Calculated properties

formula, symmetry, theory, bulk modulus [GPa]
Cl1 Nb1 O2, #62, r²SCAN+rVV10, 36
Pt2 Tb1 Zn1, #194, GGA-PBE, 125
KSn2Cl5, I4/mcm, r²SCAN+rVV10, 18
Ni5 Y1, #216, GGA-PBE, 137
Cd1 Sn1 Te4 Tl2, #121, r²SCAN+rVV10, 27
Li1 Mo1 O2, #11, r²SCAN, 162
N3 V3 Zr2, #5, GGA-PBE, 230
Ba1 Ce1 O3, #74, r²SCAN, 119
Co3SnGeS2, R-3m, r²SCAN, 116
B1 Nb1 O1 Ti1, #63, GGA-PBE, 236
chalcopyrite Ga0.5Al0.5N, -, GGA-PBE, 183
La1 Li1 O4 Ti1, #129, r²SCAN, 129